Computed values

crystal & symmetry & case & functional & density of states within about 0.2 eV of the Fermi energy [states/eV per atom] \\
\hline
La₃AgAl₃Ge₂(101̄0) slab & P6̄2m, No. 189 & 12.6 Å thick & HSE06 & 0.354 \\
BaAu2Sn & R-3m & (11-20) surface, 11.9 Å film & r2SCAN+SOC & 0.430 \\
Y₃Ru₂Ni(101) slab & P4/mmm, No. 123 & 9.6 Å thick & PBEsol & 0.725 \\
La₂CoSi(112̄0) slab & R3m, No. 160 & 10.1 Å thick & HSE06 & 0.445 \\